trigonal HgInTeI (P3m1), biaxial ε$_{∥}$ = +0.8%, (0001) plane by optB88-vdW => E$_{strain}$ 0.624 meV/atom, ⟨σ$_{∥}$⟩ (tension positive) 0.346 GPa
orthorhombic La$_{4}$NiO$_{8}$ (Cmmm), sheared by +4.5% between the [010] and [001] axes by DFT-r2SCAN => E$_{strain}$ 1.161 meV/atom, τ$_{shear}$ 3.127 GPa